At the SevenNet-l3i5 (machine-learned potential) level, BaLaSc2O6 (space group Fm-3m, cubic) shows a lowest optical phonon at the zone centre (negative if imaginary) of -223.0 cm⁻¹. According to GFN1-xTB (tight binding), CGe6Si (space group P3m1, trigonal) has a density of states within about 0.2 eV of the Fermi level of 0.158 states/eV per atom.